First-principles data

Crystal & Space group & Method & Result \\
\hline
KAtF2 & R-3m & r2SCAN & distance between the nearest astatine and fluorine atoms 2.20 Å; distance between the nearest potassium and fluorine atoms 2.73 Å \\
K$_4$PaTa$_3$O$_{12}$ & Im$\bar{3}$m, no. 229 & r2SCAN & distance between the nearest tantalum and oxygen atoms 1.95 Å; distance between the nearest protactinium and oxygen atoms 2.14 Å; distance between the nearest potassium and oxygen atoms 2.89 Å \\
Ba$_2$AgAl$_4$Si$_3$ & P$\bar{4}$m2, no. 115 & r2SCAN & distance between the nearest aluminum and silicon atoms 2.62 Å; distance between the nearest silver and aluminum atoms 2.64 Å; distance between the nearest barium and silver atoms 3.47 Å \\
In3ZrS6 & P21/m & r2SCAN & distance between the nearest indium and sulfur atoms 2.43 Å; distance between the nearest zirconium and sulfur atoms 2.68 Å \\
C$_{18}$H$_{34}$N$_4$O$_{10}$U & P$\bar{1}$, no. 2 & r²SCAN+rVV10 & distance between the nearest hydrogen and carbon atoms 1.09 Å; distance between the nearest nitrogen and oxygen atoms 1.21 Å; distance between the nearest carbon and oxygen atoms 1.26 Å; distance between the nearest nitrogen and carbon atoms 1.33 Å; distance between the nearest uranium and oxygen atoms 1.78 Å \\
La$_5$RhAg$_2$ & Pnma, no. 62 & r2SCAN & distance between the nearest lanthanum and rhodium atoms 2.79 Å; distance between the nearest lanthanum and silver atoms 3.17 Å \\
Y2Rh5CuB2 & P4/mbm, no. 127 & r2SCAN & distance between the nearest rhodium and boron atoms 2.22 Å; distance between the nearest yttrium and boron atoms 2.65 Å; distance between the nearest rhodium and copper atoms 2.68 Å \\
Rb2MnU3O12 & R-3m & r²SCAN+U & distance between the nearest manganese and oxygen atoms 1.89 Å; distance between the nearest uranium and oxygen atoms 1.99 Å; distance between the nearest rubidium and oxygen atoms 3.29 Å \\
BaCa$_2$Si$_6$ & Immm, no. 71 & r2SCAN & shortest Si–Si distance 2.30 Å; distance between the nearest calcium and silicon atoms 2.82 Å; distance between the nearest barium and silicon atoms 3.69 Å \\
CaFeF5 & P21/c & r²SCAN+U & distance between the nearest iron and fluorine atoms 1.87 Å; distance between the nearest calcium and fluorine atoms 2.22 Å \\
YMn4S8 & R-3m, no. 166 & r2SCAN & distance between the nearest manganese and sulfur atoms 2.40 Å; distance between the nearest yttrium and sulfur atoms 2.70 Å \\
K3Cu2InF9 & C2/m & r²SCAN+U & distance between the nearest copper and fluorine atoms 1.96 Å; distance between the nearest indium and fluorine atoms 2.06 Å; distance between the nearest potassium and fluorine atoms 2.73 Å \\
RbKFeCl4 & P21 & r²SCAN+U+rVV10 & distance between the nearest iron and chlorine atoms 2.30 Å; distance between the nearest potassium and chlorine atoms 3.14 Å; distance between the nearest rubidium and chlorine atoms 3.27 Å \\
Mg$_2$TeI$_2$ & R$\bar{3}$m, no. 166 & r²SCAN+rVV10 & distance between the nearest magnesium and iodine atoms 2.92 Å; distance between the nearest magnesium and tellurium atoms 2.96 Å \\
SrAuCrTe$_3$ & P2$_1$/m, no. 11 & r²SCAN+rVV10 & distance between the nearest chromium and tellurium atoms 2.75 Å; distance between the nearest gold and tellurium atoms 2.77 Å; distance between the nearest strontium and gold atoms 3.35 Å \\
MnAlGe & Cm, no. 8 & r2SCAN & distance between the nearest manganese and germanium atoms 2.63 Å; distance between the nearest manganese and aluminum atoms 2.66 Å \\
Pt$_3$Zn$_8$ & C2/m, no. 12 & r2SCAN & shortest Zn–Zn distance 2.59 Å; distance between the nearest platinum and zinc atoms 2.64 Å \\
La3Ti4O12 & Amm2 & r²SCAN+U & distance between the nearest titanium and oxygen atoms 1.90 Å; distance between the nearest lanthanum and oxygen atoms 2.49 Å \\
CrHf$_3$S$_6$ & R$\bar{3}$, no. 148 & r2SCAN & distance between the nearest hafnium and sulfur atoms 2.53 Å; distance between the nearest chromium and sulfur atoms 2.54 Å \\
CsMn$_2$PuCl$_8$ & R$\bar{3}$, no. 148 & r²SCAN+U & distance between the nearest manganese and chlorine atoms 2.29 Å; distance between the nearest plutonium and chlorine atoms 2.74 Å; distance between the nearest cesium and chlorine atoms 3.82 Å \\
Hf$_6$FeZn$_5$ & Immm, no. 71 & r2SCAN & distance between the nearest hafnium and iron atoms 2.77 Å; distance between the nearest hafnium and zinc atoms 2.80 Å \\
SrAgAu2Ge & Imm2 & r2SCAN & distance between the nearest gold and germanium atoms 2.49 Å; distance between the nearest silver and germanium atoms 2.59 Å; distance between the nearest strontium and gold atoms 3.40 Å \\
KSO3Cl & Pnma & r2SCAN & distance between the nearest sulfur and oxygen atoms 1.44 Å; distance between the nearest sulfur and chlorine atoms 2.14 Å; distance between the nearest potassium and oxygen atoms 2.69 Å \\
LaPt$_2$Ag$_2$ & I4/mmm, no. 139 & r2SCAN & shortest Pt–Pt distance 2.62 Å; distance between the nearest platinum and silver atoms 2.79 Å; distance between the nearest lanthanum and platinum atoms 3.12 Å \\
La$_5$CS$_4$ & I4/m, no. 87 & r2SCAN & distance between the nearest lanthanum and carbon atoms 2.69 Å; distance between the nearest lanthanum and sulfur atoms 2.91 Å \\
C$_{14}$H$_{12}$BrClOS & P1, no. 1 & r²SCAN+rVV10 & distance between the nearest carbon and hydrogen atoms 1.08 Å; shortest C–C distance 1.38 Å; distance between the nearest oxygen and sulfur atoms 1.49 Å; distance between the nearest carbon and chlorine atoms 1.74 Å; distance between the nearest carbon and bromine atoms 1.95 Å \\
BaIn2Ge2 & I4/mmm & r2SCAN & distance between the nearest indium and germanium atoms 2.81 Å; distance between the nearest barium and germanium atoms 3.67 Å \\
Cs3Na2Br5 & Immm & r²SCAN+rVV10 & distance between the nearest sodium and bromine atoms 2.84 Å; distance between the nearest cesium and bromine atoms 3.65 Å \\
Ba4Bi2S & I4/mmm & r²SCAN+rVV10 & distance between the nearest barium and sulfur atoms 2.90 Å; distance between the nearest barium and bismuth atoms 3.49 Å \\
CaPt$_2$As$_2$ & P4/nmm, no. 129 & r2SCAN & distance between the nearest platinum and arsenic atoms 2.43 Å; distance between the nearest calcium and platinum atoms 3.30 Å \\
La$_2$Ni$_3$IrSn$_4$ & P$\bar{4}$m2, no. 115 & r2SCAN & distance between the nearest nickel and tin atoms 2.52 Å; distance between the nearest iridium and tin atoms 2.63 Å; distance between the nearest lanthanum and tin atoms 3.36 Å \\
KNa$_2$LiH$_4$ & Cmcm, no. 63 & r2SCAN & distance between the nearest lithium and hydrogen atoms 1.83 Å; distance between the nearest sodium and hydrogen atoms 2.29 Å; distance between the nearest potassium and hydrogen atoms 2.80 Å \\